With PW6B95-D3(BJ)//ωB97X-D3(BJ), we obtain for the gas-phase ligand exchange B(CH2CH3)2(CH3) + Zn(C2H5)2 → B(CH2CH3)3 + Zn(C2H5)(CH3) (remark: not checked against measurements) an enthalpy of reaction at 298 K of -11.7 kJ/mol. Calculations on the gas-phase proton-transfer reaction Ta(NH2)2Br3 + NH3 → Ta(NH2)3Br2 + HBr with CCSD(T)//ωB97X-D3(BJ) (remark: the same calculation in ωB97M-V missed its lab check on transition metals' reaction enthalpies) yield an enthalpy of reaction at 298 K of 51.1 kJ/mol. With ωB97M-V//ωB97X-D3(BJ), we obtain for the gas-phase ligand exchange Ni(CH2CHCH2)Cp + SiF4 → NiCpF + SiF3CH2CHCH2 (remark: not checked against measurements) an enthalpy of reaction at 298 K of 110.8 kJ/mol, a ΔGr at 1 bar and 100 °C of 90.7 kJ/mol, a ΔGr at 1 bar and 200 °C of 86.4 kJ/mol, a ΔGr at 1 bar and 300 °C of 82.2 kJ/mol and a ΔGr at 1 bar and 400 °C of 78.2 kJ/mol. Calculations on the gas-phase proton-transfer reaction CoCl2 + HCOOH → Co(HCOO)Cl + HCl with r2SCAN-D4//ωB97X-D3(BJ) (remark: the same calculation in ωB97M-V missed its lab check on transition metals' reaction enthalpies) yield an enthalpy of reaction at 298 K of 8.8 kJ/mol. Calculations on the gas-phase oxidative addition of GeH4 to RhCl(PF3) to form RhH(GeH3)Cl(PF3) with CCSD(T)//ωB97X-D3(BJ) (remark: the same calculation in ωB97M-V missed its lab check on transition metals' reaction enthalpies) yield an enthalpy of reaction at 298 K of -198.6 kJ/mol. With r2SCAN-D4//ωB97X-D3(BJ), we obtain for the gas-phase proton-transfer reaction Nb(OH)2Cl3 + H2O → Nb(OH)3Cl2 + HCl (remark: the same calculation in ωB97M-V missed its lab check on transition metals' reaction enthalpies) an enthalpy of reaction at 298 K of 4.2 kJ/mol. Calculations on the gas-phase ligand exchange NbCp(CO)4 + AlH3 → NbH(CO)4 + AlH2Cp with PW6B95-D3(BJ)//ωB97X-D3(BJ) (remark: not checked against measurements) yield an enthalpy of reaction at 298 K of 221.6 kJ/mol. With ωB97M-V//ωB97X-D3(BJ), we obtain for the gas-phase abstraction MoH2(EtCp)2 + O → MoH(EtCp)2 + OH (remark: this method missed its lab check on transition metals' reaction enthalpies) an enthalpy of reaction at 298 K of -154.0 kJ/mol, a ΔGr at 1 bar and 100 °C of -163.3 kJ/mol, a ΔGr at 1 bar and 200 °C of -165.7 kJ/mol, a ΔGr at 1 bar and 300 °C of -168.0 kJ/mol and a ΔGr at 1 bar and 400 °C of -170.3 kJ/mol. Calculations on the gas-phase ligand exchange Pt(CH3)2(cod) + SiH3N(CH3)2 → Pt(N(CH3)2)(CH3)(cod) + SiH3CH3 (cod: 1,5-cyclooctadiene) with PBE0-D3(BJ)//ωB97X-D3(BJ) (remark: not checked against measurements) yield an enthalpy of reaction at 298 K of 44.7 kJ/mol. Calculations on the ligand-exchange reaction (cod)Pt(CH3)2 + SiH(CH3)3 → (cod)PtH(CH3) + Si(CH3)4 in the gas phase (cod: 1,5-cyclooctadiene) with PW6B95-D3(BJ)//ωB97X-D3(BJ) (remark: not checked against measurements) yield an enthalpy of reaction at 298 K of -39.7 kJ/mol. Calculations on the gas-phase abstraction WBr5 + SiCl3 → WBr4 + SiBrCl3 with ωB97M-V//ωB97X-D3(BJ) (remark: this method missed its lab check on transition metals' reaction enthalpies; strong spin-orbit coupling is left out) yield an enthalpy of reaction at 298 K of -223.4 kJ/mol, a ΔGr at 1 bar and 100 °C of -217.7 kJ/mol, a ΔGr at 1 bar and 200 °C of -215.7 kJ/mol, a ΔGr at 1 bar and 300 °C of -213.5 kJ/mol and a ΔGr at 1 bar and 400 °C of -211.3 kJ/mol. With PW6B95-D3(BJ)//ωB97X-D3(BJ), we obtain for the gas-phase oxidative addition IrCp + CH3CH2I → Ir(C2H5)CpI (remark: the same calculation in ωB97M-V missed its lab check on transition metals' reaction enthalpies; strong spin-orbit coupling is left out) an enthalpy of reaction at 298 K of -384.4 kJ/mol. With CCSD(T)//ωB97X-D3(BJ), we obtain for the ligand-exchange pathway from Si(OCH3)4 + Zn(C2H5)2 to Si(CH2CH3)(OCH3)3 + Zn(C2H5)(CH3O) in the gas phase (remark: not checked against measurements) an enthalpy of reaction at 298 K of 52.0 kJ/mol. Calculations on the gas-phase proton-transfer reaction GeH4 + PH3 → GeH3PH2 + H2 with PW6B95-D3(BJ)//ωB97X-D3(BJ) yield an enthalpy of reaction at 298 K of -9.2 kJ/mol. With r2SCAN-D4//ωB97X-D3(BJ), we obtain for the gas-phase oxidative addition of HI to MoI4 to form MoHI5 (remark: the same calculation in ωB97M-V missed its lab check on transition metals' reaction enthalpies) an enthalpy of reaction at 298 K of 79.2 kJ/mol. Calculations on the ligand-exchange pathway from WHCl5 + SiH4 to WH2Cl4 + SiH3Cl in the gas phase with CCSD(T)//ωB97X-D3(BJ) (remark: not checked against measurements) yield an enthalpy of reaction at 298 K of -59.3 kJ/mol.